Task: estimate the LDA result for TiSnS2Se2 in P2/m, No. 10.
Answer: formation energy per atom -0.9 eV/atom

Q: What does r2SCAN give for hexagonal antiperovskite Ba3NBi (remark: doubtful)?
A: The average ε∞ is 9.652 and the long-wavelength refractive index n∞ averaged over polarisation directions is 3.107.